With r2SCAN+rVV10, we obtain for K2C2N8·2H2O [P21/c] an E_form of -0.47 eV/atom. Calculations on TiIrF5 [P4/mmm] with r2SCAN+U yield an E_form of -2.65 eV/atom. With r²SCAN, we obtain for Au2RuO6 [P21/m] an E_form of -0.41 eV/atom. With r²SCAN, we obtain for Fe2SiN3 [Cmc21] an E_form of -0.52 eV/atom. With r²SCAN, we obtain for Ti3Sb [Pm-3n] an E_form of -0.44 eV/atom. Calculations on Mo25Ge2Si8 [I41/amd] (spin polarization neglected) with r²SCAN yield an E_form of -0.23 eV/atom. Calculations on SrInGaO4 [Pmn21] with r²SCAN yield an E_form of -2.28 eV/atom. With r2SCAN+rVV10, we obtain for Bi2ZnFeTe5 [P-3m1] an E_form of -0.20 eV/atom. With r2SCAN+rVV10, we obtain for magnesium tetraborate [Cmcm] an E_form of -2.73 eV/atom. Calculations on Co3Pt [P4/mmm] with r²SCAN yield an E_form of -0.03 eV/atom. With r²SCAN, we obtain for Ti3OsIr [P4mm] an E_form of -0.78 eV/atom. Calculations on TaMoO4 [P-421m] with r2SCAN+U yield an E_form of -2.73 eV/atom. With r²SCAN, we obtain for CaTiAs2 [P4/nmm] an E_form of -1.00 eV/atom. With r²SCAN, we obtain for SrCa3Mn4O12 [Pmc21] an E_form of -2.61 eV/atom. Calculations on HgGa2SnAs4 [I-4] with r2SCAN+rVV10 yield an E_form of -0.22 eV/atom. Calculations on InWO3 [C2/c] with r²SCAN yield an E_form of -1.83 eV/atom. Calculations on Y2Cu3As4 [P4mm] with r2SCAN+rVV10 yield an E_form of -0.75 eV/atom. With r2SCAN+rVV10, we obtain for NiHfTe4 [P-3m1] an E_form of -0.60 eV/atom. Calculations on GeMo2O7 [P2/c] with r2SCAN+rVV10 yield an E_form of -1.93 eV/atom. Calculations on YWO4 [P21/m] with r2SCAN+U yield an E_form of -2.89 eV/atom. Calculations on S6O18 [P-1] with r2SCAN+D4 yield an E_form of -1.14 eV/atom. Experimentally, SO3 (phase not stated) has a formation enthalpy of -454.51 kJ/mol (298.15 K). Calculations on barium selenide [Cmcm] with r2SCAN+rVV10 yield an E_form of -2.28 eV/atom. As measured, BaSe (Fm-3m) has a formation enthalpy of -89 kcal/mol (298.15 K). Calculations on indium suboxide [P6222] with r²SCAN yield an E_form of -0.92 eV/atom. With r2SCAN+rVV10, we obtain for Ag2Cu2O2(SeO3) [P-1] an E_form of -0.62 eV/atom.